compound  case  functional  remark  result
silicon dangling bond back-bonded to three nitrogen atoms near the interface of Si₃N₄ with the (11̄00) surface of GaN  5.0 Å into the amorphous Si3N4 from interface 2, total charge 0, reaction: Si• + H2 → Si-H + H  r2SCAN+rVV10  one path at one site in one model; the released atom ends up bonded, not free; an end point may not be fully relaxed; the bonds that change differ from those named; more than one step, with one saddle converged; not checked against measurements  energy of the transition state relative to the neutral dangling bond alone and H2 in the gas 0.92 eV
•Si≡Si_2Ge defect in the near-interface region of nitrided SiO₂ on Si-lattice-matched strained Si₀.₇₅Ge₀.₂₅(110)  0.6 Å into the Si0.75Ge0.25 from interface 1, total charge 0, reaction: Si• + H2 → Si-H + H  LC-ωPBE  one path at one site in one model; the released atom ends up bonded, not free; an end point may not be fully relaxed; more than one step, with one saddle converged; the same calculation in HSE06 missed its lab check  energy of the transition state relative to the neutral dangling bond alone and H2 in the gas 1.27 eV
Si dangling bond back-bonded to three Si atoms near the interface of a Si(001)/SiO₂/HfO₂ stack  0.6 Å into the Si from interface 4, the lower (001) face of Si against SiO2, total charge 0, reaction: Si• + H2 → Si-H + H  HSE06 hybrid DFT  one path at one site in one model; the released atom ends up bonded, not free; an end point may not be fully relaxed; more than one step, with one saddle converged; this method missed its lab check  energy of the transition state relative to the neutral dangling bond alone and H2 in the gas 1.35 eV
Ga3≡N• dangling bond near the Si₃N₄/polar Al₀.₂₅Ga₀.₇₅N interfaces  0.9 Å into the Al0.25Ga0.75N from interface 2, the N face, (000-1), of Al0.25Ga0.75N against Si3N4, total charge 0, reaction: N• + H2 → N-H + H  r2SCAN+rVV10  one path at one site in one model; the released atom ends up bonded, not free; not checked against measurements  energy of the transition state relative to the neutral dangling bond alone and H2 in the gas 0.68 eV; energy of the final state relative to the neutral dangling bond alone and H2 in the gas -0.38 eV; reaction energy from separated reactants to separated products 0.03 eV
an N dangling bond (backed by three Ga) near the interface of SiO2 on the polar faces of GaN  0.8 Å into the GaN from interface 2, the N face, (000-1), of GaN against SiO2, total charge 0, reaction: N• + H2 → N-H + H  HISS  one path at one site in one model; a higher saddle may be missing; not checked against measurements  energy of the transition state relative to the neutral dangling bond alone and H2 in the gas 0.61 eV
a C dangling bond (backed by three Si) near the interface of Al2O3 on 4H-SiC(0001)  1.0 Å into the 4H-SiC from interface 2, the C face, (000-1), of 4H-SiC against Al2O3, total charge 0, reaction: among the atoms of C• + H2, a step that breaks C-H and Al-H and forms C-H, Al-H and Al-H  r2SCAN meta-GGA  one path at one site in one model; a more direct path may be much lower; an end point may not be fully relaxed; more than one step, with one saddle converged; the same calculation in HSE06 missed its lab check  energy of the transition state relative to the neutral dangling bond alone and H2 in the gas 1.64 eV
an N dangling bond (backed by three Ga) near the interface of Al2SiO5 on GaN(0001)  1.1 Å into the GaN from interface 2, the N face, (000-1), of GaN against Al2SiO5, total charge 0, reaction: N• + H2 → N-H + H  RPBE  one path at one site in one model; a doubtful saddle; no saddle lies above both ends; the released atom ends up bonded, not free; not checked against measurements  energy of the transition state relative to the neutral dangling bond alone and H2 in the gas 1.17 eV